Computed values

Compound & Space group & Case & Method & Remark & Activation energy of diffusion at a fixed vacancy concentration [eV] \\
\hline
titanium disilicide (TiSi$_{2}$) & Cmcm & vanadium diffusing by the vacancy mechanism, Ti-site substitution plus Ti vacancy, a < c < b cell convention & optB86b-vdW on r2SCAN geometries & the same calculation in r2SCAN missed its lab check; an upper bound & 4.59 \\